We ran DFT (r2SCAN) on SrMgAu (space group Pnma) and found that its DOS at the Fermi level (SOC included) is 0.60 per eV per atom. When triclinic C14H10O2 (space group P-1) is calculated with r2SCAN+rVV10, the elastic tensor component C45 is 3.3 GPa, the elastic tensor component C46 is -1.9 GPa and the elastic tensor component C56 is -0.2 GPa. When monoclinic Ag2NiSr8 (space group C2/m) is calculated with r2SCAN+rVV10, the Ni magnetic moment is 0.08 Bohr magnetons. We ran DFT (r2SCAN) on MgZn2S3 (space group Imm2) and found that its compression modulus is 71 GPa. We ran r2SCAN+rVV10 shifted to the HSE06 gap on Na3BaSr2BiAs2 (space group Amm2) and found that its refractive index n_a at 589 nm is 3.41, its refractive index along the b axis at 589 nm is 3.86 and its c-axis refractive index at 589 nm is 3.74. When tetragonal AgCo2Zr2 (space group P4/mbm) is calculated with DFT (r2SCAN), the reflectance (λ = 450 nm) is 56 %, the reflectance (λ = 550 nm) is 55 %, the reflectance (λ = 633 nm) is 56 % and the reflectance (λ = 650 nm) is 56 %. When orthorhombic Ga6Ir5Ru (space group Immm) is calculated with DFT (r2SCAN), the number of electrons in occupied 4d states per Ru atom is 7.5, the occupied Ru 4d band centre relative to E_F is -2.71 eV, the number of electrons in occupied 5d states per Ir atom is 8.1, the occupied Ir 5d band centre relative to E_F is -3.54 eV, the number of electrons in occupied 4s states per Ga atom is 1.0 and the occupied Ga 4s band centre relative to E_F is -8.57 eV. We ran DFT (r2SCAN) on tetragonal Pt5Fe4W (space group P4/mmm) and found that its DOS at the Fermi level (SOC included) is 0.56 per eV per atom and its cohesive energy with SOC is 5.47 eV per atom. When monoclinic CuMgNaH4 (space group P21/m) is calculated with r2SCAN + SOC, the electronic band gap at the r2SCAN+SOC level is 2.99 eV. When Ba2GaGeAs (space group P21/m) is calculated with r2SCAN+rVV10, the average Bader volume of Ba is 30.9 Å^3, the average Bader volume of Ga is 23.8 Å^3, the average Bader volume of Ge is 42.6 Å^3 and the average Bader volume of As is 37.4 Å^3. We ran r2SCAN+rVV10 on monoclinic HgCsSiTe3 (space group C2/m) and found that its number of electrons in occupied 5p states per Cs atom is 6.0, its barycentre of the filled part of the Cs 5p band referenced to the valence band edge E_v is -8.42 eV, its number of electrons in occupied 5d states per Hg atom is 9.9, its barycentre of the filled part of the Hg 5d band referenced to the valence band edge E_v is -6.96 eV, its number of electrons in occupied 3p states per Si atom is 2.6 and its number of electrons in occupied 5s states per Te atom is 1.8. When orthorhombic GaZn2La6 (space group Fmmm) is calculated with DFT (r2SCAN) (remark: metallic, and in good metals electrons carry most of the heat), the B/G is 1.64, the compressional wave velocity is 3.28 km/s, the shear wave velocity is 1.90 km/s, the Debye velocity is 2.11 km/s, the Debye characteristic temperature is 201 K and the κ_ph,min is 0.40 W m-1 K-1. When hexagonal Co4Hf2P3 (space group P-62m) is calculated with DFT (r2SCAN), the average Bader volume of Hf is 12.2 Å^3, the average Bader volume of Co is 11.0 Å^3 and the average Bader volume of P is 14.6 Å^3. We ran r2SCAN+rVV10 on triclinic C8H10CuN4O6 (space group P-1) and found that its density of states effective mass for electrons is 21 m_e, its effective density of states for electrons at T = 300 K is 2.3e+21 per cm³, its ΔE to next CB (same spin) is 0.00 eV, its spin splitting between the conduction band edges is 1.19 eV, its hole effective mass is 13 m_e and its hole density-of-states effective mass is 7.3 m_e. When rhombohedral OsCu2K2O6 (space group R-3m) is calculated with DFT (r2SCAN), the calculated band-gap energy is 0.00 eV. When triclinic VMnO3 (space group P-1) is calculated with hybrid DFT (HSE06), the calculated band-gap energy is 2.67 eV.